First-principles data

Calculations on the cleavage of adsorbed C2H2 into 2 surface-bound CH fragments on the Si-terminated (210) facet of TiSi (unit cell with b < c < a) with optB88-vdW//rev-vdW-DF2 (remark: the same calculation in rev-vdW-DF2 missed its lab check) yield an activation barrier from the adsorbed reactant of 1.33 eV and an energy of the transition state relative to the gas-phase reactant of -1.13 eV.
With PBEsol, we obtain for wurtzite ZnO, 180° domain wall, (11-20) wall plane (the armchair inversion boundary) (remark: not checked against measurements) a wall energy of 185.8 mJ/m², a barrier for the whole wall to move one step of 131.2 mJ/m² and a change in polarization across the wall of 170.6 μC/cm².
Calculations on the reaction O-H* + HfI4 → O-HfI3* + HI at a full inhibitor layer of (dimethylamino)trimethylsilane (bound by SiMe3(NMe2) + H* → SiC3H9* + C2H7N; 2.5 per nm²), less one molecule per cell, on amorphous HfO2 with 6.7 OH per 100 Å² of surface (1.19 nm² cell) with r2SCAN+rVV10 (remark: not checked against measurements; one patch of a glass that a learned potential made) yield a reaction energy (from the separated reactants to the adsorbed products) of -1.98 eV and a reaction energy (from the separated reactants to the separated products) of -1.48 eV.
With ωB97M-V//ωB97X-D3(BJ), we obtain for the gas-phase dissociative electron attachment e⁻ + c-C4H3F5 → C4H3F4 (SMILES F[C]1CC(F)C1(F)F) + F⁻ (parent molecule: 1,1,2,2,3-pentafluorocyclobutane) (remark: not checked against measurements) a thermochemical threshold energy at 0 K of 1.76 eV.
Calculations on gaseous GeCl2(OMe) (name: dichloro(methoxo)germanium) with binary-encounter-Bethe (BEB) theory on Hartree-Fock orbitals with an ωB97M-V threshold (remark: not checked against measurements) yield an electron-impact ionization rate coefficient (Maxwellian electrons, kT = 2 eV) of 2.2e-16 m³/s, an electron-impact ionization rate coefficient (Maxwellian electrons, kT = 3 eV) of 2e-15 m³/s, an electron-impact ionization rate coefficient (Maxwellian electrons, kT = 5 eV) of 1.5e-14 m³/s and an electron-impact ionization rate coefficient (Maxwellian electrons, kT = 10 eV) of 8.4e-14 m³/s.
Calculations on the gas-phase reaction HfCpH3 → HfCpH2 + H with PBE0-D3(BJ) yield a Hf-H distance to the leaving ligand in the reactant of 1.850 Å, a total Wiberg-Mayer bond order to the leaving ligand of 0.83, a relaxed force constant of the bond that breaks of 162 N/m, a Bader charge on the leaving ligand in the reactant of -0.58 e and an electronic dissociation energy to unrelaxed fragments of 343 kJ/mol.
With a collision-limit estimate on ωB97M(2)//PBE0-D3(BJ), we obtain for the gas-phase reaction Hf(NMe2)3(NC4H8) → Hf(NMe2)3 + NC4H8 (NC4H8: pyrrolidino) (remark: not checked against measurements) a log10 of an upper bound on the high-pressure rate constant in s⁻¹ (200 °C) of -24.3, a log10 of an upper bound on the high-pressure rate constant in s⁻¹ (300 °C) of -16.6 and a log10 of an upper bound on the high-pressure rate constant in s⁻¹ (400 °C) of -11.2.
With rev-vdW-DF2, we obtain for BHF2 adsorbed on the Ru(0001) surface a shortest bond from adsorbate B to surface Ru of 2.15 Å, a shortest bond from adsorbate H to surface Ru of 1.69 Å, a longest F-B bond length within the adsorbate of 1.38 Å and a B-H bond length within the adsorbate of 1.50 Å.
Calculations on a C atom (in C6H10; bonded to 3 H and C; one of 2 alike) of reacted 3-hexyne (inserted into a surface Si-Si bond) on Si(100)-(2×1), with one H on each dimer atom (coverage 0.85 per nm²) with HSE06 ΔSCF on r2SCAN+rVV10 geometries (remark: other products may be lower) yield a core-level C 1s binding energy (from the vacuum level of the adsorbate-free surface, calibrated to one measured line) of 289.53 eV.
Calculations on the gas-phase ligand exchange Mo(CH2CHCH2)Cp(CO)2 + AlCl3 → Mo(CH2CHCH2)Cl(CO)2 + AlCpCl2 with PBE0-D3(BJ)//ωB97X-D3(BJ) (remark: not checked against measurements) yield a transition-state enthalpy at 298 K (relative to the separated reactants, singlet path, step 1 of 2) of 24.8 kJ/mol.
Calculations on a Pca2_1 ZrO2 (001) slab in vacuum (6 cation layers) (polar axis c, 1×2 cell, with 2 × (OH⁻ added on the positive face and H⁺ added on the negative face), doped with 1 Si for Zr per 53 Å² cell, dopants in the middle layers) with r2SCAN+rVV10 (remark: not checked against measurements) yield a mean effective coordination number of Si of 4.0, a mean bond length of Si of 1.668 Å, a mean Bader charge of Si of 3.20 e and a mean change in the bond vectors far from the dopants of 0.07 Å.
Calculations on K on the Al site (KAl) in AlAs (aluminium arsenide) with HSE06 (remark: may be too deep; not converged with the cell's size) yield an emission width at 300 K (electron capture at charge 0) of 0.41 eV.
Calculations on C on Al's site next to a vacancy of Al in α-Al2O3 (R-3c) (charge -1, spin 1/2, about C1 symmetry, nucleus: Al with 6 O at 1.80 to 2.05 Å, 1.94 Å from the atom with the most spin) with DD-PBE0 on HSE06 geometries yield a quadrupole coupling eQVzz/h of ²⁷Al of 6.15 MHz and a net spin on the atom (in its Voronoi cell) of -0.007 electrons.
With transition-state theory on r2SCAN+rVV10, we obtain for the reaction O-H* + Ru(EtCp)2 → O-Ru(EtCp)* + EtCpH (Ru(EtCp)2 = bis(ethylcyclopentadienyl)ruthenium) at a full inhibitor layer of 3-hexyne (bound by hexyne + H* → C6H11*; 2.7 per nm²) on amorphous TiO2 with 4.1 OH per 100 Å² of surface (1.46 nm² cell, gas at 10 Pa) (remark: not checked against measurements; an unconfirmed saddle; one patch of a glass that a learned potential made; the separated products may be too high; with estimated vibrations) a log10 of the net rate per site in s⁻¹, ignoring competing reactions (150 °C) of -34.1, a log10 of the net rate per site in s⁻¹, ignoring competing reactions (250 °C) of -27.9 and a log10 of the net rate per site in s⁻¹, ignoring competing reactions (350 °C) of -23.7.
With LAK on r2SCAN geometries, we obtain for a Ga atom (bonded to 5 O; 2.57 Å from the defect) at interstitial H (charge -1; as H on metal; nearest metals Zn at 1.9 Å, In at 1.9 Å, Ga at 2.6 Å, In at 2.8 Å and Zn at 2.8 Å) in amorphous In-Ga-Zn oxide (In:Ga:Zn = 1:3:2) (remark: such values missed their lab check; a learned potential made the glass; usually not the lowest form at this charge; includes a lasting rearrangement of the glass) a quadrupole coupling C_Q of ⁷¹Ga of -14.0 MHz.
With r2SCAN-D4/SMD//B3LYP-D4 with no outer waters, we obtain for the aqueous conversion of [Ge(HPO4)(OH)4]²⁻ (trigonal bipyramidal, singlet, ligand bound by 1 phosphoryl O, protonated at phosphoryl O) to [Ge(PO4)(OH)3]²⁻ (trigonal bipyramidal, singlet, ligand bound by 2 phosphoryl O) (balanced by liquid water; ligand, in any protonation state: phosphate) (remark: not checked against measurements) a standard Gibbs energy change at 25 °C of 10.9 kJ/mol.